| compound | symmetry | case | functional | result |
|---|---|---|---|---|
| hexagonal AlNi2Ti | P6_3/mmc, no. 194 | neutral Ti antisite on the Ni site, cell size N_atoms = 32 | r2SCAN+rVV10 | density of states within about 0.4 eV of the Fermi level 0.633 states/eV per atom |
| NiAgO2 | - | (001)-oriented slab, ≈7-Å-thick layer, indices in the ordered crystal's lattice basis | PBEsol | net moment 0.24 μB/atom |